Simulation summary

DFT-PBE predicts that a 2D sheet of Ge₄Te₃S has an electron affinity (EA) of 3.43 eV.
DFT-PBEsol gives a 2D sheet of diantimony trisulfide an electron affinity (EA) of 4.25 eV.
DFT-HSE06 predicts that a sheet of MoTe2 has an electron affinity (EA) of 3.47 eV.
PBE+D3(BJ) predicts that a 2D sheet of cadmium mercury bromide CdHgBr₄ (uniaxial strain εyy = +3.2%, y in-plane and ⊥ shortest lattice vector) has an electron affinity (EA) of 4.95 eV.
AM05 gives a 2D sheet of tungsten molybdenum sulfide WMoS₄ (uniaxial ε = -1% along the shortest lattice translation) an electron affinity (EA) of 3.89 eV.
TPSS predicts that a 2D sheet of tungsten molybdenum oxide WMoO₆ (remark: doubtful) has an electron affinity (EA) of 8.67 eV.
DFT-PBE predicts that a 2D sheet of BaGeO₂ has an electron affinity (EA) of 0.94 eV.
DFT-r2SCAN predicts that a sheet of WAsBr (+2% biaxial strain in its plane) (remark: doubtful) has an electron affinity (EA) of 5.11 eV.